First-principles data

Q: What does r2SCAN+rVV10 give for tetragonal Ag2MgSiTe4 (No. 121)?
A: The shear modulus μ is 13.5 GPa, the Young modulus is 37.0 GPa, the negative ratio of transverse to axial strain is 0.37, the mass per unit volume is 5.25 g/cm^3, the modulus of hydrostatic compression is 46.3 GPa and the universal anisotropic index is 0.70.

Task: estimate the r2SCAN+rVV10 result for tetragonal SrCuBi2 (No. 129).
Answer: N(EF) 0.44 per eV per atom

Task: estimate the r2SCAN+rVV10 result for RbPbCuCl6 (C2).
Answer: size of the spin moment per lead atom with spin-orbit interaction included 0.17 μB and size of the spin moment per copper atom with spin-orbit interaction included 0.57 μB

Q: What does r²SCAN give for tetragonal Ba2Au3InGe4 (No. 115)?
A: The shear modulus μ is 28.1 GPa, the Young modulus is 74.4 GPa, the negative ratio of transverse to axial strain is 0.32, the mass per unit volume is 9.03 g/cm^3, the modulus of hydrostatic compression is 69.9 GPa and the universal anisotropic index is 0.04.

Task: estimate the r²SCAN result for tetragonal LaPd2P2 (No. 139).
Answer: unscreened Drude plasma frequency ħω_p 4.31 eV, lowest principal unscreened plasma frequency 4.09 eV, lowest volume plasmon energy Ep 15.02 eV, percentage of solar radiation absorbed by an opaque slab 52 %, luminous transmittance of a 10 nm thick film 37 % and hyperbolic window width 0.00 eV

Q: What does r2SCAN shifted to the HSE06 gap give for BaMg2S3 (Immm)?
A: The index of refraction along a at a wavelength of 589 nm is 2.21, the refractive index at 589 nm for light polarized along b is 2.24 and the refractive index nc at 589 nm is 2.22.

Task: estimate the r²SCAN result for monoclinic SiO2 (No. 12).
Answer: me* 0.65 m0
Experimentally, SiO2 (amorphous) has an electron mass of 0.5 m_e (film, tunnelling effective mass, thermally grown thin oxide, Fowler-Nordheim tunnelling).

Task: estimate the r²SCAN result for trigonal ThPtAs (No. 156).
Answer: enthalpy of formation -1.37 eV atom⁻¹

Task: estimate the r²SCAN result for MgCd3(SeO3)4 (P-1).
Answer: compression modulus 49 GPa

Task: estimate the r²SCAN result for tetragonal SrAu2Ga2 (No. 129).
Answer: compression modulus 78 GPa

Q: What does r²SCAN give for cubic VRh2Cu (No. 225)?
A: The free-carrier plasma frequency is 2.71 eV, the square root of the mean-square Fermi velocity is 3.89 ×10⁵ m/s and the product of resistivity and mean free path is 29.6 ×10⁻¹⁶ Ω m².

Task: estimate the r²SCAN result for monoclinic Mg3Pt2Ga4 (No. 12).
Answer: Fermi-level DOS including spin-orbit effects 0.26 per eV per atom